Simulation summary

| Formula | Symmetry | Case | Theory | Remark | Result |
|---|---|---|---|---|---|
| Si6Ge5S | Pm | middle dopant–dopant configuration | LDA | doubtful: it includes the strain energy of another functional's geometry | interaction energy of the pair (negative for attraction) -0.135 eV |
| Nb2Pd9Bi | P4/mmm | Ta dopant on a Nb site, 1 out of 4 | HSE12s | - | density of states within about 0.4 eV of the Fermi level 0.440 states/eV per atom |